Computed values

1. Ba2CaB2Se5S (space group P1): HSE06 hybrid DFT ΔE_f -1.33 eV/atom
2. MgB2SeS3 (space group Cm), ε_biax = +2.25% in the (100) plane: PET-OMat-S+D3(BJ) (machine-learned potential) (remark: without LO-TO splitting) maximum zone-center phonon frequency (no LO-TO splitting) 747 1/cm
3. Y3Hg2Ga (space group P4/mmm): mBEEF DOS within ~0.2 eV of E_F 0.632 states/eV per atom
4. InGa6P7 (space group R3m), ε_biax = -1% in the (0001) plane: HSE06 hybrid DFT lowest optical phonon frequency at Γ (imaginary shown as negative) 42.30 1/cm
5. Mg2CdZnS4 (space group P-4m2): r²SCAN+D4 lowest optical phonon frequency at Γ (imaginary shown as negative) 54.81 1/cm, average ε_∞ 4.535, zero-frequency electronic refractive index (directional average) 2.130, Δn (n_e − n_o) -0.015
6. ordered Sc0.5In0.5N (space group R-3m), ε_biax = +1.5% in the (0001) plane: WC calculated E_g^dir 1.491 eV
7. LaPdGeP (space group P4/nmm): DFT (PBEsol) ΔE_f -1.00 eV/atom
8. SrRuIrAs2 (space group I-4m2): HSE06 hybrid DFT (remark: without LO-TO splitting) maximum zone-center phonon frequency (no LO-TO splitting) 265 1/cm